{"formula": "reaction Ru(tmm)(CO)3* + O* → Ru(tmm)(CO)2* + CO2* on Ru(0001) precovered with 5.0 O per nm²", "case": "1.59 nm² cell, tmm: trimethylenemethane", "xc": "harmonic transition-state theory on RPBE//rev-vdW-DF2", "remark": "may be too fast, as any rise to the separated fragments isn't counted", "log10 of the site-normalized forward rate constant in s⁻¹ at unit coverages, 200 °C": -1.6, "log10 of the site-normalized forward rate constant in s⁻¹ at unit coverages, 300 °C": 0.9, "log10 of the site-normalized forward rate constant in s⁻¹ at unit coverages, 400 °C": 2.7}
{"formula": "SiBr₃* → SiBr₂* + Br* on Mo(321)", "xc": "harmonic transition-state theory on RPBE//rev-vdW-DF2", "remark": "a reactant or product has no intact minimum; further bonds break past the saddle", "log10 of the forward rate constant in s⁻¹ at 200 °C": 11.6, "log10 of the forward rate constant in s⁻¹ at 300 °C": 11.8, "log10 of the forward rate constant in s⁻¹ at 400 °C": 11.9}
{"formula": "reaction AlH2(hfac)* → AlH(hfac)* + H* on Rh(111)", "case": "hfac: hexafluoroacetylacetonate", "xc": "harmonic transition-state theory on optB88-vdW//rev-vdW-DF2", "remark": "the same calculation in rev-vdW-DF2 missed its lab check on barriers; the barrier may be too low, as DFT didn't follow the whole path", "log10 of the forward rate constant in s⁻¹ at 200 °C": 12.6, "log10 of the forward rate constant in s⁻¹ at 300 °C": 12.7, "log10 of the forward rate constant in s⁻¹ at 400 °C": 12.7, "log10 k_b (s⁻¹ per site, unit coverages) at 300 °C": 6.0, "log10 of the reactive sticking coefficient at 300 °C": 0.0}
{"formula": "the reaction SiH3N(C(CH3)(NCH3))(CH3)* → SiH2N(C(CH3)(NCH3))(CH3)* + H* on Ru/Si-terminated CsCl-type RuSi(110)", "xc": "harmonic transition-state theory on RPBE//rev-vdW-DF2", "remark": "it probably has a faster way to split; no saddle was found on the path", "log10 of the forward rate constant in s⁻¹ at 200 °C": 6.5, "log10 of the forward rate constant in s⁻¹ at 300 °C": 7.7, "log10 of the forward rate constant in s⁻¹ at 400 °C": 8.5, "log10 k_b (s⁻¹ per site, unit coverages) at 300 °C": 5.5, "log10 of the reactive sticking coefficient at 300 °C": -5.8}
{"formula": "the reaction CH3C(O)2CHC(CH3)O* → acac* + O* on Ir(111)", "case": "acac: acetylacetonate", "xc": "harmonic transition-state theory on optB88-vdW//rev-vdW-DF2", "remark": "the same calculation in rev-vdW-DF2 missed its lab check on barriers", "log10 of the forward rate constant in s⁻¹ at 200 °C": 4.2, "log10 of the forward rate constant in s⁻¹ at 300 °C": 5.7, "log10 of the forward rate constant in s⁻¹ at 400 °C": 6.7, "log10 k_b (s⁻¹ per site, unit coverages) at 300 °C": 3.8}